Computed values

Q: What does DFT-r2SCAN give for a Ce_Mg center in β-MgPd3 (25% Ce)?
A: The near-Fermi-level density of states (DOS, window half-width ≈ 0.4 eV) is 0.651 states/eV per atom.